Computed values

TcCl2F2 (Immm, No. 71); r²SCAN+rVV10; ⟨μ_spin(Tc)⟩ including induced moments 2 μB